Within PBEsol, the LuPdAl(10-10) surface (space group No. 189) (18.6 Å film) is found to have an electron work function of 3.46 eV.
A neutral B vacancy (site 3 of 8) in Co7NiB8 (space group Pm) (32-atom cell) was studied in HSE06 (remark: doubtful: the average over energy may be far from the value at the Fermi level itself, and can even change the other way), where its electronic DOS in a window of about ±0.4 eV centered on the Fermi energy equals 0.259 states/eV per atom.